DFT results

1. Ba2AuZn [R3m]: r2SCAN+rVV10 mean Bader charge (Ba) 0.83 e, mean Bader charge (Au) -1.37 e, mean Bader charge (Zn) -0.29 e
2. orthorhombic FeSbTe [Pmn21, orthorhombic]: r2SCAN meta-GGA mean Bader charge (Fe) 0.19 e, mean Bader charge (Sb) 0.09 e, mean Bader charge (Te) -0.28 e